Calculations on KV(HPO$_3$)$_2$ (Cmc2$_1$) with r2SCAN+U yield a conduction-band effective mass of 4.20 m_0.

With r2SCAN meta-GGA, we obtain for CaTaRh (P4/nmm) a shortest Ta–Rh bond length of 2.55 Å and a shortest Ca–Rh bond length of 3.26 Å.

With HSE06 hybrid DFT, we obtain for tetragonal CuCr$_2$O$_4$ (I4$_1$/amd) a calculated minimum vertical gap between the valence and conduction bands of 2.25 eV.

Calculations on UO$_2$(NO$_3$)$_2$·6H$_2$O (Cmc2$_1$) with HSE06 hybrid DFT yield a calculated minimum vertical gap between the valence and conduction bands of 4.82 eV, a bandgap calculated with spin–orbit coupling (SOC) of 4.61 eV and a calculated direct band gap with SOC of 4.61 eV.

With r2SCAN meta-GGA, we obtain for FeRuRh$_2$ (P4/mmm) a N(E$_F$) of 0.72 per eV per atom.

Calculations on C$_9$H$_{13}$CuIN$_9$S$_3$ (P$\bar{1}$) with r2SCAN+rVV10 yield a shortest N–H bond length of 1.04 Å, a shortest C–H bond length of 1.08 Å, a shortest C–N bond length of 1.30 Å, a shortest C–S bond length of 1.70 Å, a shortest Cu–N bond length of 1.99 Å and a shortest H–I bond length of 2.94 Å.

Calculations on CaMn$_3$O(PO$_4$)$_3$ (P2$_1$/m) with r2SCAN+U yield an average Bader volume of Ca of 12.2 Å^3, an average Bader volume of Mn of 8.4 Å^3, an average Bader volume of P of 2.8 Å^3 and an average Bader volume of O of 14.4 Å^3.

Calculations on CrCo$_7$ (Fm$\bar{3}$m) with r2SCAN + SOC yield an orbital moment μ$_L$ of Cr for spins parallel to the a axis of -0.002 Bohr magnetons.

With r2SCAN+rVV10 shifted to the HSE06 gap, we obtain for LiBaLaS$_3$ (Pnma) a refractive index in the long-wavelength limit of 2.32, an ε$_∞$ of 5.39, a real refractive index (589 nm) of 2.44, a birefringence in the long-wavelength limit of 0.022, a birefringence at a wavelength of 589 nm of 0.031 and a direct optical absorption onset E$_{onset}$ at 1 μm⁻¹ of 3.22 eV.

With HSE06 hybrid DFT, we obtain for Sr$_2$CoCuP$_2$ (P$\bar{6}$m2) a calculated minimum vertical gap between the valence and conduction bands of 0.11 eV.

With r2SCAN meta-GGA, we obtain for Sr6Ag3Fe5O10Se4 (C222) an E$_f$ of -1.88 eV/atom.

With r2SCAN meta-GGA, we obtain for Nb3AsP6O24 (R3) a bulk modulus (K) of 52.2 GPa.

Calculations on Ca6InO8 (Fm-3m) with r2SCAN meta-GGA yield a wavelength of the reflectance dip of 440 nm and a reflectance at the dip minimum of 1 %.

With r2SCAN+rVV10, we obtain for Tl$_4$HoTm$_3$S$_8$ (R$\bar{3}$m) a m$_e$* in the ab plane of 1.0 m_0 and an electron effective mass along [001] of 0.64 m_0.

With r2SCAN meta-GGA, we obtain for Ag$_3$CrO$_4$Cl (P4/nmm) a conduction-band effective mass of 2.30 m_0.

With r2SCAN+rVV10, we obtain for RbSbS$_6$ (P2$_1$/c) a cell volume per atom of 27.4 A^3/atom.

With r2SCAN + SOC, we obtain for Zn4In2O7 (P63/mmc) a spin-splitting energy ΔE (VB) of 0.00 meV, a valence-band spin-splitting coefficient α of 0.00 eV Å, a spin-orbit-induced spin splitting in the conduction band of 0.00 meV and a spin-splitting parameter α of the conduction band of 0.00 eV Å.

Calculations on Ti$_6$AuAl$_5$ (P2/m) with r2SCAN meta-GGA yield a logarithmic volume derivative of the magnetic moment of 1.58 and a bulk modulus (K) of 121 GPa.

With r2SCAN+U, we obtain for FeNbF6 (P-1) a G of 16.7 GPa, a Young's modulus of 36.7 GPa, a Poisson's ratio of 0.10, a density of 3.82 g/cm^3, a bulk modulus (K) of 10.4 GPa and a universal anisotropy index A^U of 5.8.

With r2SCAN+rVV10, we obtain for Y5CoBi2 (Pnma) an occupation n_6p per Bi atom of 3.8 and a centroid of the occupied Bi 6p PDOS (E$_F$ = 0) of -3.02 eV.

With r2SCAN meta-GGA, we obtain for Sr$_2$Pt (Pnnm) an elastic stiffness constant C$_{11}$ of 43.4 GPa, an elastic stiffness constant C$_{12}$ of 20.5 GPa, an elastic stiffness constant C$_{13}$ of 18.3 GPa, an elastic stiffness constant C$_{22}$ of 42.0 GPa, an elastic stiffness constant C$_{23}$ of 21.8 GPa and an elastic stiffness constant C$_{33}$ of 44.5 GPa.

Calculations on W$_7$Co$_6$ (R$\bar{3}$m) with r2SCAN meta-GGA yield an average Bader charge of W of 0.37 e and an average Bader charge of Co of -0.43 e.

Calculations on MnFeO$_4$ (P2/c) with r2SCAN+U yield an elastic stiffness constant C$_{11}$ of 274 GPa, an elastic stiffness constant C$_{12}$ of 157 GPa, an elastic stiffness constant C$_{13}$ of 142 GPa, an elastic stiffness constant C$_{22}$ of 324 GPa, an elastic stiffness constant C$_{23}$ of 140 GPa and an elastic stiffness constant C$_{33}$ of 374 GPa.

Calculations on LiPd$_2$S$_3$ (R$\bar{3}$m) with r2SCAN meta-GGA yield a r2SCAN band gap before spin-orbit correction of 0.65 eV.